Q: What does hybrid DFT (HSE06) give for H_i close to the Ge(001)–GeO2 boundary (bonded to 1 O (charge +1) or 1 Ge (charge -1), 2.5 Å into Ge from interface 2) (remark: one site in one model; a metastable level; includes a wider rearrangement of the stack; not converged with the cell's size; its depth differs with its charge; this method missed its lab check)?
A: The ε(+1/0) − E_VBM, Ge is 0.52 eV, the EC − Et (+1/0, Ge) is 0.15 eV, the ε(+1/0) − E_VBM, a-GeO2 is 3.69 eV and the (+1/0) charge transition level below the CBM of amorphous GeO2 is 1.49 eV.